Calculated properties

## gas-phase reaction CoCp(CO) + Si(OH)(NH2)3 → CoH(OSi(NH2)3)Cp(CO), second reactant: a molecular model of a silanol on nitride; surface modeled: silicon nitride
transition-state theory with Eckart tunneling on PW6B95-D3(BJ)//ωB97X-D3(BJ) results
remark: not checked against measurements; needs a change of spin, so may be far slower
singlet-channel log₁₀[k_∞(100 °C)/(cm³ molecule⁻¹ s⁻¹)]: -31.0
singlet-channel log₁₀[k_∞(200 °C)/(cm³ molecule⁻¹ s⁻¹)]: -28.1
singlet-channel log₁₀[k_∞(300 °C)/(cm³ molecule⁻¹ s⁻¹)]: -26.1
singlet-channel log₁₀[k_∞(400 °C)/(cm³ molecule⁻¹ s⁻¹)]: -24.7